wz-AlN:Ca,Ti with 16.7% Ca and 16.7% Ti as percentages of all cation sites, (0001) film at 0% biaxial strain, one quasi-random Al32Ca8Ti8N48 cell | DFT-r2SCAN (remark: not checked against measurements) | open-circuit longitudinal sound velocity along the c axis 8.85 km/s
surface reaction H2O* + I* ⟶ HI* + OH* on the W(110) slab | harmonic transition-state theory on r2SCAN+rVV10//rev-vdW-DF2 (remark: the same calculation in rev-vdW-DF2 missed its lab check on barriers) | log₁₀(k1/s⁻¹), forward step, per site with θ = 1 for each adsorbed reactant, T = 200 °C -0.4 | log₁₀(k1/s⁻¹), forward step, per site with θ = 1 for each adsorbed reactant, T = 300 °C 1.7 | log₁₀(k1/s⁻¹), forward step, per site with θ = 1 for each adsorbed reactant, T = 400 °C 3.2 | log10 of the site-normalized backward rate constant in s⁻¹ at unit coverages, 300 °C 11.2
TiCl4 adsorbed on bare β-Ga2O3(010), coverage 0.73 per nm², intact | RPA@PBEsol//r2SCAN+rVV10 (remark: not checked against measurements; partly dissociated, with a bond stretched by over 18%; the surface is metastable, as it has a lower form; a bond of the surface opens) | adsorption energy E_ads (negative = exothermic) -3.07 eV
diamond cubic Si in Fd-3m, Au on Si's site next to interstitial F, charge +2 | DFT-r2SCAN (remark: such values missed their lab check; one k-point can split like atoms by about 0.3 eV; the frozen core may make Si's shifts 10 to 20% too large) | initial-state contribution to the Si 2p XPS binding-energy shift from the pristine crystal, averaged over 3 atoms 2.5 Å from the defect centre 1.09 eV | Si 2p EB(defective) − EB(pristine) in the initial-state picture for an atom 2.9 Å from the defect centre 1.05 eV | mean Si 2p BE shift vs. defect-free bulk in the initial-state approximation (2 atoms 3.8 Å from the defect centre, lower-valued of 2 groups at this distance) 0.61 eV | initial-state Si 2p core-level binding energy shift relative to the pristine crystal, averaged over 3 atoms at 3.8 Å from the defect center (higher value of 2 inequivalent site types at that distance) 0.70 eV | initial-state contribution to the Si 2p XPS binding-energy shift from the pristine crystal, averaged over 3 atoms 4.1 Å from the defect centre 0.28 eV | Si 2p EB(defective) − EB(pristine) in the initial-state picture for an atom 4.4 Å from the defect centre 0.55 eV
amorphous InGaZnO_x (In/Ga/Zn molar ratio 3/2/1), In atom (with a share of the trapped electrons; neighbours O at 2.10, 2.25, 2.27 and 2.29 Å; nearest metal Ga at 2.88 Å; 1.88 Å from the defect) at an O vacancy (charge 0; the missing O was bonded to 2 In and 2 Ga; nearest metals In at 1.9 Å, Ga at 2.2 Å, In at 2.3 Å, Ga at 2.4 Å and In at 2.9 Å) | HSE06 ΔSCF on r2SCAN geometries (remark: not checked against measurements; a learned potential made the glass) | indium 3d core-level binding energy minus its mean value in the film without defects -0.81 eV
monoclinic ZrO2 in P21/c, monoclinic, F substituting for O, charge 0, spin 1/2, on the O site with 3 Zr at a mean 2.09 Å, about C1 symmetry, nucleus: Zr with 7 O at 2.08 to 2.27 Å, 3.25 Å from the atom with the most spin | DD-PBE0 on HSE06 geometries (remark: hardly checked against measurements for such a metal; the orbital term is left out, and may be large; the isotropic part lacks core polarization) | axial hyperfine parameter b of ⁹¹Zr (defined by A∥ = a + 2b) -6.20 MHz
bulk NiCl2 in R-3m, etch reaction NiCl2(s) + 2 Hacac(g) → Ni(acac)2(g) + 2 HCl(g) | RPBE//r2SCAN+rVV10 (remark: only r2SCAN+rVV10 has a lab check's verdict; another spin state is close in energy) | ΔE_overall per atom removed 0.58 eV
reaction Ti(N(CH3)2)2(NH3)Cl* → Ti(N(CH3)2)2(HCl)(NH2)* on N/Ti-terminated TiN(100) | harmonic transition-state theory on r2SCAN+rVV10//rev-vdW-DF2 (remark: the same calculation in rev-vdW-DF2 missed its lab check on barriers) | lg(k_fwd/s⁻¹) at 200 °C -4.1 | lg(k_fwd/s⁻¹) at 300 °C -0.9 | lg(k_fwd/s⁻¹) at 400 °C 1.3
3C-SiC (F-43m) with In on 0.926% of the C sites (4.5×10²⁰ cm⁻³), periodic array of neutral dopants, at the undoped r2SCAN lattice, no spin-orbit coupling | DFT-r2SCAN (remark: not checked against measurements) | calculated mean energy of the majority-spin In p level in the gap (above the valence band edge) 1.21 eV | calculated bottom of the majority-spin In p level in the gap (above the valence band edge) 1.16 eV | calculated top of the majority-spin In p level in the gap (above the valence band edge) 1.27 eV | in-gap In p-level filling (majority spin) 100 % | share on In of the majority-spin In p level in the gap 30 %
wurtzite AlN with Ga on 16.7% of the cation sites and Y on 16.7% of the cation sites, stress-free, one quasi-random Al32Ga8Y8N48 cell | DFT-HSE06 (remark: the same calculation in r2SCAN+rVV10 missed its lab check) | piezoelectric coupling coefficient kt^2 8.9 %
the gas-phase addition MoO2I2 + SiH4 → MoO(SiH3)(OH)I2 | transition-state theory with Eckart tunneling on r2SCAN-D4//ωB97X-D3(BJ) (remark: not checked against measurements; may be far slower at low pressure) | log10 k at 100 °C (high-pressure limit, k in cm³ molecule⁻¹ s⁻¹) -36.7 | log10 k at 200 °C (high-pressure limit, k in cm³ molecule⁻¹ s⁻¹) -31.9 | log10 k at 300 °C (high-pressure limit, k in cm³ molecule⁻¹ s⁻¹) -28.6 | log10 k at 400 °C (high-pressure limit, k in cm³ molecule⁻¹ s⁻¹) -26.2
aqueous Ga(OH)2(H2O)-NHGa(OH)2(H2O) + H3PO4 reaction (Ga–N cleavage, GaN cluster model), 3 further explicit waters, etchant at 1 mol/L, a path on which the metal first binds the new group | ωB97M-V/C-PCM//B3LYP-D4 (remark: this method missed its lab check; no saddle was found, so a constrained structure stands in for it; includes the metal's uptake of water; the metal may hold too few waters; forms with a further bridge, which can be much lower, were left out) | free energy of the Ga–O bond-forming transition state TS1 relative to the isolated reactants at 25 °C 6.0 kJ/mol
interstitial N inside the layer of free-standing monolayer WSi2N4 | rev-vdW-DF2 | preferred charge state when the Fermi level lies at the middle of the band gap -1 e
fcc Cu(111) / Al-terminated θ-CuAl2(110) junction, listed from the bottom up, matched at 4:1 surface cells, strained by up to 2.7%, each crystal's close-packed rows turned from the last one's by 28° | RPBE (remark: the same calculation in r2SCAN missed its lab check; an idealized interface) | work of adhesion between the lower Cu and the upper CuAl2 1.79 J m-2
CoSi in P213, cubic, freestanding 1.75-nm-thick (100)-oriented thin film, 32 atomic layers, both faces Co/Si-terminated and cut 1.32 Å above the next Co/Si layer | PBEsol on rescaled r2SCAN geometries (remark: this method missed its lab check on elements' work functions) | work function 4.75 eV
Al7BN8 in Cm, monoclinic, Ga substituting for B, an ordered alloy | DFT-HSE06 (remark: this charge state isn't settled) | shortest Ga–N separation, defect charge 0 1.95 Å | off-center displacement of Ga (charge state 0) 0.05 Å | shortest Ga–N separation, defect charge -2 1.95 Å | off-center displacement of Ga (charge state -2) 0.05 Å
amorphous InGaZnO_x (In/Ga/Zn molar ratio 1/2/1), O atom (bonded to 3 In at 2.06 to 2.11 Å), defect-free, quenched sample 1 | DFT-r2SCAN (remark: such values missed their lab check; a learned potential made the glass) | ¹⁷O QCC (C_Q) 5.79 MHz | EFG tensor asymmetry 0.05
silicon substituted for hafnium in a stack of orthorhombic Hf0.5Zr0.5O2 sandwiched between TiN(111) electrodes with 5.6 extra oxygen atoms per square nanometer, 2.0 Å from the electrode's outer plane at interface 1, at a site bonded to 7 O, 6.3×10¹³ per cm² | DFT-HSE06 (remark: one site in one model; the defect moves or rebonds away from this site; run without spin; a hybrid's energy for a metal is a doubtful reference; not checked against measurements) | E^f (electrode Fermi level, μ_Si from Si, μ_Hf from hcp Hf) 2.46 eV
Si dangling bond with two Si back bonds and one O back bond near the Si(001)/HfO2 interface after H addition, 0.5 Å into the Si from interface 1, the upper (001) face of Si against HfO2 | DFT-HSE06 (remark: one site in one model; a lower structure may be missing; this method missed its lab check) | defect passivation energy with chemical potentials set by H2 molecules (Fermi energy at Si midgap, negative if exothermic) -1.33 eV
[PtCl2(H2O)2] dissolved in water, square planar, singlet | B3LYP-D4/C-PCM with no outer waters | d(Pt–Cl) 2.295 Å | distance between platinum and the coordinated water oxygen 2.109 Å
GaN in P63mc, hexagonal, ordered alloy with Al substituting for 1 of 8 Ga atoms, wurtzite structure, neutral Ga7AlN8 cell of symmetry P3m1, in shear on (10-10) along [-12-10], other stresses relaxed | RPBE | Cauchy shear stress τ under 21% shear deformation 17.2 GPa | Cauchy shear stress τ under 24.5% shear deformation 18.3 GPa | Cauchy shear stress τ under 28% shear deformation 18.7 GPa | Cauchy shear stress τ under 29.8% shear deformation 18.7 GPa
Ru in P63/mmc, hexagonal, (0001) cleavage through a layer of substitutional Li on Ru sites, 3.95 Li per nm² or 1 per 4 primitive cells of the plane, neutral cell, cut between atomic planes 2.13 Å apart | RPBE on rescaled r2SCAN geometries (remark: not checked against measurements) | change in rigid work of separation per Li atom relative to the pure crystal -1.07 eV | ideal cleavage strength (rigid separation, estimated at the opening where the r2SCAN stress peaks) 29.6 GPa | peak traction change Δσ_max/σ_max,0 relative to the pure crystal (estimated at the r²SCAN peak opening) -15.1 %
tetragonal (P42/nmc) Hf0.5Zr0.5O2:Gd with Gd at a cation-site fraction of 6.25% and compensating V_O at an O-site fraction of 1.56%, clamped to the polar phase's (111) plane at -2% biaxial strain, in its own lowest orientation, one quasi-random Hf15Zr15Gd2O63 cell | DFT-PBEsol (remark: the same calculation in r2SCAN+rVV10 missed its lab check; the tetragonal cell is distorted, and is tetragonal only on average) | energy difference from the polar Pca2_1 film, E − E_film(Pca2_1) -7.6 meV per formula unit
amorphous InGaZnO_x (In/Ga/Zn molar ratio 1/3/2), O atom (bonded to 1 Ga and 2 Zn; 3.19 Å from the defect) at an O vacancy (charge +2; the missing O was bonded to 3 Ga; nearest metals Ga at 1.9 Å, Ga at 1.9 Å, Ga at 2.4 Å, Zn at 2.7 Å and Zn at 3.1 Å) | DFT-r2SCAN (remark: not checked against measurements; a learned potential made the glass; without the cell's charged background, about 0.2 eV higher per unit of positive charge; with the core hole its sign may differ) | initial-state O 1s core-level binding energy shift relative to the O average in the defect-free film -0.30 eV | initial-state O 1s core-level binding energy shift relative to the same atom in the defect-free structure 0.13 eV
Si vacancy with added 2 H near the interface of SiO2 on 4H-SiC(11-20), 2.3 Å into the 4H-SiC from interface 1 | TASK (remark: one site in one model; a broken-symmetry spin state; the same calculation in HSE06 missed its lab check) | (0/-1) charge transition level above the VBM of 4H-SiC 1.17 eV
the reaction CH3C(CH2)(CH3)NH2* → CH3C(CH)(CH3)NH2* + H* on Ni(111) | r2SCAN+rVV10//rev-vdW-DF2 (remark: not checked against measurements) | energy of reaction with all species adsorbed separately -0.21 eV
ZrHfO4 in Pc, monoclinic, Cu substituting for Hf, polar orthorhombic phase, Hf and Zr in alternate (001) planes, charge 0, spin 3/2, about C1 symmetry, nucleus: Zr with 7 O at 2.03 to 2.29 Å, 3.62 Å from the atom with the most spin | r2SCAN on HSE06 geometries (remark: not checked against measurements; a lower, rearranged state exists; the sign means little, as η is near 1) | CQ(⁹¹Zr) -20.4 MHz
interstitial O in amorphous In-Zn oxide (In:Zn = 2:1), at a site where it rests at charge 0 as a peroxide ion, with O bonded to In at 2.18 Å, In at 2.28 Å, In at 2.38 Å, In at 2.59 Å, and O bonded to In at 2.23 Å, In at 2.33 Å, In at 2.49 Å | DD-PBE0 (remark: a learned potential made the glass; not checked against measurements, and a related check on crystals missed; a single hole may be bound too weakly; one site in one model; a lower form of another sort isn't counted) | (0/-) acceptor level below the conduction band 0.56 eV | (-/2-) double acceptor level below the conduction band 1.35 eV | (0/-) acceptor level above the valence band 1.98 eV | (-/2-) double acceptor level above the valence band 1.19 eV
a shorted capacitor of tetragonal (P4mm) KNbO3 (001) between Rh-ended RhAl(001) electrodes, 17 cation planes thick, ending in KO, CsCl-type RhAl strained to fit the film, abrupt single-domain model | r2SCAN+rVV10 (remark: the same calculation in HSE06 missed its lab check; the electrode is strained by up to 5.6%; carriers spilled into the film in r2SCAN+rVV10, so barriers and fields reflect a pinned band edge, not the interface) | n-type Schottky barrier with polarisation pointing away from the interface 0.89 eV | electron injection barrier at the electrode to which the polarization points -0.02 eV | Φp (P pointing away from the interface) 1.08 eV | hole Schottky barrier height with polarization pointing toward the interface 1.99 eV
polar orthorhombic (Pca21) ZrO2 with Sr on 6.25% of the cation sites and compensating vacancies on 3.12% of the O sites, with the dopants filling adjacent cation planes in turn, normal to the polar phase's b axis, stress-free, Zr30Sr2O62 cell, single domain, axis 1 the long one and 3 along the polarization as counted from fluorite | DFT-r2SCAN (remark: not checked against measurements) | elastic modulus C44 80 GPa | elastic modulus C55 63 GPa | elastic modulus C66 95 GPa
hcp Pb in P63/mmc | DFT-PBEsol (remark: not checked against measurements; the lattice has imaginary phonons at 295 K in one or more functionals) | areal ballistic conductance for transport normal to the (0001) plane 0.928 ×10¹⁵ S/m² | areal ballistic conductance for transport normal to the (10-10) plane 0.859 ×10¹⁵ S/m² | areal ballistic conductance for transport normal to the (11-20) plane 0.831 ×10¹⁵ S/m² | areal ballistic conductance for transport normal to the (10-11) plane 0.912 ×10¹⁵ S/m² | average Sharvin conductance per unit area over all plane orientations 0.902 ×10¹⁵ S/m²
fluorinated bixbyite Y2O3(111), with 3.1 bridging F per nm², etch step *YF2 + *O + HF(g) + H2O(g) → *YF2-F + *O-H + H2O(g) (HF splitting its H-F bond over YF2 and O, with H2O as the proton's relay), 1.94 nm² cell | rev-vdW-DF2//r2SCAN+rVV10 (remark: not checked against measurements; no saddle was found; the barrier from the intact adsorbed state is unknown) | overall barrier including desorption (largest rise from any state to a later one) 1.00 eV